At the OFR2 level, Ti7Cr6 (R-3m) shows a density of electronic states g(E) within roughly 0.4 eV on either side of the Fermi level of 1.248 states/eV per atom.
At the DFT (r2SCAN) level, the neutral oxygen self-interstitial in ZnB2CrO6 (R-3) (periodic cell with 40 atoms) (remark: doubtful: the average over energy may be far from the value at the Fermi level itself, and can even change the other way) shows a density of electronic states g(E) within roughly 0.4 eV on either side of the Fermi level of 0.188 states/eV per atom and a spin polarisation near the Fermi level of 96.05 %.
According to hybrid DFT (HSE06), LaHf2Ir2 (I4/mmm) has a density of electronic states g(E) within roughly 0.4 eV on either side of the Fermi level of 0.692 states/eV per atom.
At the DFT-PBEsol level, ordered Pd5AuSb0.5As0.5 (I4/mmm) shows a density of electronic states g(E) within roughly 0.4 eV on either side of the Fermi level of 0.536 states/eV per atom and an enthalpy of mixing ΔH_mix from the P4/mmm end members Pd5AuAs and Pd5AuSb of 9.569 meV per atom.
At the optPBE-vdW level, YIn2Sc3Pd6 (Immm) shows a density of electronic states g(E) within roughly 0.4 eV on either side of the Fermi level of 0.596 states/eV per atom.
At the vdW-DF2 level, a neutral aluminum antisite on the yttrium site (4-fold site) in Y3Al2 (P4/mbm) (periodic cell with 30 atoms) shows a density of electronic states g(E) within roughly 0.4 eV on either side of the Fermi level of 1.093 states/eV per atom.
According to optPBE-vdW, rhenium incorporated on the tantalum sublattice in MAX-phase Ta2GaC (1-in-16 replacement) has a density of electronic states g(E) within roughly 0.4 eV on either side of the Fermi level of 0.397 states/eV per atom.
At the DFT (LDA) level, neutral interstitial nitrogen in Pd3NiCu2 (P4/mmm) (periodic cell with 24 atoms) shows a density of electronic states g(E) within roughly 0.4 eV on either side of the Fermi level of 0.861 states/eV per atom, a spin polarisation near the Fermi level of -22.11 %, a total spin magnetic moment of the cell of 2.072 Bohr magnetons and a highest spin magnetic moment among all atomic sites of 0.704 Bohr magnetons.
At the DFT-PBEsol level, Cr8BC3 (C2) shows a density of electronic states g(E) within roughly 0.4 eV on either side of the Fermi level of 0.777 states/eV per atom and an enthalpy of mixing ΔH_mix from the Fddd end members Cr2B and Cr2C of -13.00 meV per atom.
According to DFT-PBEsol, a neutral Mg-on-Y antisite in Mg3Y3IrAgCu (P3) (27-atom cell) has a density of electronic states g(E) within roughly 0.4 eV on either side of the Fermi level of 0.696 states/eV per atom.
According to DFT (r2SCAN), a neutral Ni-on-Al antisite in PdNi3Ga3Al (R3) (32-atom cell) has a density of electronic states g(E) within roughly 0.4 eV on either side of the Fermi level of 0.477 states/eV per atom.
At the optB88-vdW level, Nb4SbSe8 (F-43m) shows a density of electronic states g(E) within roughly 0.4 eV on either side of the Fermi level of 0.660 states/eV per atom.
According to DFT (LDA), a neutral oxygen vacancy defect in La3ZnO (Imma) (periodic cell with 30 atoms) has a density of electronic states g(E) within roughly 0.4 eV on either side of the Fermi level of 0.789 states/eV per atom.
At the hybrid DFT (HSE06) level, tin incorporated on the germanium sublattice in Sc5Ge3 (P63/mcm) (1-in-12 replacement) shows a density of electronic states g(E) within roughly 0.4 eV on either side of the Fermi level of 0.423 states/eV per atom.
According to HSEsol, lead incorporated on the gallium sublattice in WCr4Ga (F-43m) (1-in-4 replacement) has a density of electronic states g(E) within roughly 0.4 eV on either side of the Fermi level of 0.436 states/eV per atom.
At the WC level, niobium incorporated on the tantalum sublattice in TaWSi (Pnma) (1-in-8 replacement) shows a density of electronic states g(E) within roughly 0.4 eV on either side of the Fermi level of 0.600 states/eV per atom.
At the r2SCAN+SOC level, antimony incorporated on the bismuth sublattice (6-fold site) in Li4Ba3Bi4 (C2/m) (1-in-12 replacement) shows a density of electronic states g(E) within roughly 0.4 eV on either side of the Fermi level of 0.139 states/eV per atom.
At the DFT (r2SCAN) level, RuNiGe4 (Fmmm) shows a density of electronic states g(E) within roughly 0.4 eV on either side of the Fermi level of 0.397 states/eV per atom.
At the DFT (r2SCAN) level, Pd substituting for Ru in NbRuNiAl (F-43m) (1 in 8) shows a density of electronic states g(E) within roughly 0.4 eV on either side of the Fermi level of 0.865 states/eV per atom.
According to r2SCAN+SOC, rhenium incorporated on the tantalum sublattice in D022 TaAl3 (I4/mmm) (1-in-9 replacement) has a density of electronic states g(E) within roughly 0.4 eV on either side of the Fermi level of 0.228 states/eV per atom.
At the DFT-PBEsol level, Ga substituting for Si in LaIrSiN (P4/nmm) (1 in 8) shows a density of electronic states g(E) within roughly 0.4 eV on either side of the Fermi level of 0.352 states/eV per atom.
According to r2SCAN+D3(BJ), YSb4Te7 (P-3m1) has a density of electronic states g(E) within roughly 0.4 eV on either side of the Fermi level of 0.421 states/eV per atom.
According to optB88-vdW, tantalum incorporated on the vanadium sublattice (6-fold site) in V4C3Si (P63/mmc) (12.5% Ta doping) has a density of electronic states g(E) within roughly 0.4 eV on either side of the Fermi level of 0.618 states/eV per atom.
According to DFT (r2SCAN), P substituting for As (3-fold site) in Te3As4 (R-3m) (1 in 16) (remark: doubtful) has a density of electronic states g(E) within roughly 0.4 eV on either side of the Fermi level of 0.228 states/eV per atom.